β-molybdenum monoboride [Cmcm], Au(Mo) defect, with 12.5% gold by AM05 => mean density of states in a window of roughly ±0.4 eV centred on EF 0.440 states/eV per atom